crystal, space group, case, method, remark, result
tetragonal platinum telluride (Pt₈Te), "I4/mmm, #139", "(001) face, 5.9 Å film", DFT-r2SCAN, -, electron work function 5.45 eV
open-framework elemental silicon (Si24), "Cmcm, #63", "substitutional Re impurity (site 2 of 3), 1 in 36", DFT-HSE06, -, ΔE_sub 3.30 eV
triclinic Cu₄Al₄Te₃SeS₄, "P1, #1", -, PET-MAD-S 1.6+D3(BJ) (machine-learned potential), -, volume per atom 21.5 Å^3/atom
Zr2VTe4, C2/m, "(001) surface, 12.1 Å film", DFT-PBEsol, -, magnetic moment 0.22 μ_B/atom
hexagonal Ca-Ag-Al compound CaAg₄Al₆, "P-6m2, #187", "Pd at the Ag position (9-fold site), 1 in 12", DFT-r2SCAN, -, unit cell dimension a 7.415 Å; c lattice constant 4.197 Å; average distance from the dopant site to its 9 nearest neighbors 2.589 Å; change in average atomic volume -0.763 %
La2WMoC3, Cm, "(010) surface, 5.1 Å film", DFT-r2SCAN, -, electronic density of states near the Fermi level (within about 0.2 eV) 0.422 states/eV per atom
tetragonal magnesium nickel oxide (Mg₇NiO₈), "P4/mmm, #123", -, r2SCAN+rVV10, -, largest local magnetic moment (spin contribution) 1.692 Bohr magnetons
tetragonal W₂SO₅, "P4mm, #99", -, DFT-HSE06, -, E_form -1.76 eV atom⁻¹
monoclinic Hf₅SSe₉, "Cm, #8", "two-dimensional structure, 1 layer", rev-vdW-DF2, -, IP 5.75 eV
orthorhombic rubidium potassium cadmium silicide (RbKCdSi), "Amm2, #38", -, DFT-PBEsol, -, Debye characteristic temperature from elastic data 167.4 K
trigonal lithium palladium iodide (Li₂PdI₆), "P-31m, #162", "two-dimensional structure, 2 layers", HISS+SOC, -, conduction band minimum below the vacuum level 5.21 eV
La2PdGa10, I4/mmm, "(101) surface, 12.9 Å film", DFT-PBEsol, -, electron work function 4.16 eV
tetragonal Co-Cu compound CoCu₈, "I4/mmm, #139", "(110) face, 10.6 Å film", DFT-HSE06, -, electron work function 4.42 eV
triclinic La-Au-Al compound La₃Au₈Al₃, "P-1, #2", "neutral Au vacancy (site 4 of 4), 28-atom cell", r2SCAN+SOC, -, electronic density of states near the Fermi level (within about 0.4 eV) 0.501 states/eV per atom
ScAlN2, P4mm, "neutral Al-on-Sc antisite (site 1 of 3), 48-atom cell, from the pure elements", MACE-MPA-0+D3(BJ) (machine-learned potential), -, energy of formation 1.06 eV
trigonal zirconium cobalt selenide (Zr₆CoSe₂), "P31m, #157", -, GAM, -, electronic density of states near the Fermi level (within about 0.4 eV) 0.745 states/eV per atom
monoclinic calcium manganese chloride (CaMnCl₄), "P2/m, #10", -, rVV10, -, calculated E_gap 1.93 eV
Mg2Pb3S5, C2/m, -, DFT-r2SCAN, -, unit cell dimension a 6.891 Å; b 3.979 Å; c lattice constant 16.89 Å
orthorhombic BaPd₂PSb, "Fmmm, #69", "Se at the P position, 1 in 6", DFT-r2SCAN, -, unit cell dimension a 6.530 Å; b 6.526 Å; c lattice constant 21.08 Å; average distance from the dopant site to its 4 nearest neighbors 2.626 Å; change in average atomic volume 1.016 %
monoclinic Sn₃GeSi₁₀, "Cm, #8", "neutral Ge-on-Si antisite (site 2 of 10), 42-atom cell", DFT-HSE06, "doubtful: the average over energy may be far from the value at the Fermi level itself, and can even change the other way", electronic density of states near the Fermi level (within about 0.4 eV) 0.049 states/eV per atom
Hf3S3Se2Te, P3m1, "Cl substituting for Te, 1 in 4", DFT-r2SCAN, -, electronic density of states near the Fermi level (within about 0.4 eV) 0.231 states/eV per atom
triclinic CdHg₂SeO₆, "P-1, #2", "(100) face, 11.9 Å film", mBEEF, doubtful: it includes the strain energy of another functional's geometry, surface energy γ 0.65 J m⁻²
orthorhombic indium gallium aluminum antimonide (In₄GaAl₃Sb₈), "Fmm2, #42", "neutral In-on-Al antisite (site 1 of 2), 32-atom cell, from the pure elements", TM, doubtful: it includes the strain energy of another functional's geometry, energy of formation -0.03 eV
monoclinic calcium yttrium zirconium arsenide (CaY₂ZrAs₄), "P2/m, #10", -, DFT-r2SCAN, -, unit cell dimension a 6.996 Å; b 4.057 Å; c lattice constant 7.072 Å